cubic TiNbCr₄ [No. 216] by PBEsol => average volume per atom 13.2 Å³/atom